{"compound": "Co7 Fe2 Pt3", "space_group": "Cm, #8", "system": "(001) biaxial strain, ε_∥ = -3%, ε_⊥ = 0", "method": "PBEsol", "density of electronic states g(E) within roughly 0.4 eV on either side of the Fermi level [states/eV per atom]": 1.083, "near-E_F spin polarization [%]": -32.21, "maximum site-projected spin moment [μ_B]": 2.583, "strain energy E_s [meV atom⁻¹]": 40.62, "average in-plane stress (tensile positive) [GPa]": -19.87}
{"compound": "Hf3Ta2WN6", "space_group": "P3m1", "method": "optB88-vdW", "density of electronic states g(E) within roughly 0.4 eV on either side of the Fermi level [states/eV per atom]": 0.322}
{"compound": "Ag8 Bi1 Ca2 Sb1", "space_group": "P-4m2, #115", "method": "r2SCAN+SOC", "density of electronic states g(E) within roughly 0.4 eV on either side of the Fermi level [states/eV per atom]": 0.331}
{"compound": "Co1 Cu4 In7", "space_group": "Cmm2, #35", "method": "PBEsol", "density of electronic states g(E) within roughly 0.4 eV on either side of the Fermi level [states/eV per atom]": 0.534, "near-E_F spin polarization [%]": -21.25, "maximum site-projected spin moment [μ_B]": 0.960}